Sn2W2S3Se5 (Pm); rVV10; calculated density: 6.458 g/cm^3; nearest-neighbor distance averaged over all atoms: 2.596 Å; cell length a: 6.274 Å; length of lattice vector b: 3.557 Å; c lattice constant: 12.63 Å; lattice parameter β (conventional cell): 91.25 degrees